DFT results

monoclinic Br₅Cs₆Hg in C2/m by r2SCAN+rVV10 -> hole mass along the a-axis 5.2 mₑ, hole eff. mass (b direction) 30 mₑ
orthorhombic Ca₂MnO₅Zn in Cmc2₁ by r2SCAN+U -> hole mass along the a-axis 1.3 mₑ, m_h* (∥ c) 2.8 mₑ, hole eff. mass (b direction) 5.5 mₑ
tetragonal Al₈CoO₁₆Zn₃ in P4̄m2 by r2SCAN+U -> m_h* (ab plane) 37 mₑ
orthorhombic H₂PoTh in Pmmn by r2SCAN -> hole eff. mass (b direction) 0.26 mₑ, m_h* (∥ c) 0.44 mₑ, hole mass along the a-axis 0.48 mₑ
Ba2ZnV2O8 in P21/c by r2SCAN -> hole effective mass at 8 degrees from the crystallographic c direction 16 mₑ, hole eff. mass (b direction) 33 mₑ
monoclinic AgCuIn₂Se₂Te₂ in C2 by r2SCAN+rVV10 -> effective mass of holes at 2° to the a-axis 0.43 mₑ, hole eff. mass (b direction) 0.71 mₑ, hole effective mass at 2° from the normal to the ab plane 1.3 mₑ
monoclinic Br₃In₂Tl in P2₁/m by r2SCAN+rVV10 -> hole eff. mass (b direction) 0.40 mₑ, hole effective mass at 5 degrees from the crystallographic c direction 1.1 mₑ, valence-band hole effective mass at an angle of 5° to the reciprocal axis a* 6.8 mₑ
monoclinic La₂PmS₆Tl₃ in C2/m by r2SCAN+rVV10 -> hole effective mass m_h* normal to the (001) plane 0.27 mₑ, hole eff. mass (b direction) 0.58 mₑ, hole mass along the a-axis 0.58 mₑ
monoclinic S₆Tl₂UV₂ in C2/m by r2SCAN -> hole eff. mass (b direction) 0.76 mₑ, hole mass 4° off [101] 1.2 mₑ, hole mass 16° off [101̄] 9.0 mₑ
triclinic CuSeO₄·5H₂O in P1̄ by r2SCAN+rVV10 -> hole mass 14° off [101̄] 44 mₑ
monoclinic Cl₄InY in C2/c by r2SCAN+rVV10 -> hole effective mass at 19 degrees from the crystallographic c direction 1.2 mₑ, hole eff. mass (b direction) 4.6 mₑ, valence-band hole effective mass at an angle of 19° to the reciprocal axis a* 7.2 mₑ
GeAs2 in Pbam by r2SCAN+rVV10 -> hole mass along the a-axis 0.30 mₑ, m_h* (∥ c) 0.79 mₑ, hole eff. mass (b direction) 1.0 mₑ
monoclinic Cr₅InS₈ in C2/m by r2SCAN -> hole mass 14° off [101̄] 0.94 mₑ, hole eff. mass (b direction) 2.6 mₑ, hole mass 25° off [101] 28 mₑ
monoclinic AuLiP₂ in Cc by r2SCAN -> effective hole mass m_h along the reciprocal axis a* 0.16 mₑ, hole eff. mass (b direction) 0.98 mₑ, m_h* (∥ c) 2.0 mₑ
Dion–Jacobson CsNdO₇Ta₂ in P4/mmm by r2SCAN -> m_h* (ab plane) 1.9 mₑ, m_h* (∥ c) 33 mₑ
monoclinic CdFe₂I₈ in C2/m by r2SCAN+U+rVV10 -> hole eff. mass (b direction) 1.4 mₑ, hole effective mass at 12° from the normal to the ab plane 5.2 mₑ, effective mass of holes at 12° to the a-axis 9.8 mₑ
triclinic C₁₀H₁₀O₂ in P1̄ by r2SCAN+rVV10 -> hole effective mass at 12 degrees from the crystallographic c direction 6.8 mₑ, hole mass 24° off [110] 16 mₑ, hole effective mass along [11̄0] 42 mₑ
monoclinic F₄SrZn in P2₁/c by r2SCAN -> hole eff. mass (b direction) 3.3 mₑ, hole mass 8° off [101] 4.9 mₑ, hole mass 9° off [101̄] 7.9 mₑ
Na2Ni(SeO4)2 in P-1 by r2SCAN+U -> hole mass 21° off [011̄] 4.8 mₑ, hole mass 12° off [101] 10 mₑ, hole mass 22° off [11̄1̄] 19 mₑ
olivine S₄Tm₂Zn by r2SCAN -> hole mass along the a-axis 0.55 mₑ, hole eff. mass (b direction) 0.95 mₑ, m_h* (∥ c) 1.1 mₑ
monoclinic C₃H₄KN₇O in P2₁ by r2SCAN+rVV10 -> hole mass 10° off [101] 3.9 mₑ, hole mass 30° off [101̄] 6.2 mₑ
RbErP2O7 in P21/c by r2SCAN -> hole effective mass at 7° from the normal to the ab plane 6.2 mₑ, hole eff. mass (b direction) 9.2 mₑ, effective mass of holes at 7° to the a-axis 27 mₑ
rhombohedral Lu₂O₁₂S₃ in R3̄c by r2SCAN -> m_h* (ab plane) 10 mₑ, m_h* (∥ c) 12 mₑ
BiCr3(BO3)4 in R32 by r2SCAN+U -> m_h* (ab plane) 1.7 mₑ, m_h* (∥ c) 1.4 mₑ